First-principles data

Ag3Al2Ni3 (Pmm2)
functional: PBEsol+DMFT
largest local d moment surviving at long times in the paramagnet: 0.149 μ_B
instantaneous d-shell moment (maximum over sites): 0.986 μ_B
quasiparticle mass enhancement: 1.476

Ni4CuIn (F-43m), Ag substituting for Ni, 1 in 16
functional: rSCAN
remark: not the ground state; doubtful: it includes the strain energy of another functional's geometry
ΔE_sub: 1.1 eV